DFT results

[r2SCAN on r2SCAN+rVV10 geometries] bulk rock salt (Fm-3m) AlN (remark: not checked against measurements): energy relative to bulk wurtzite (P63mc) = 331.0 meV per cation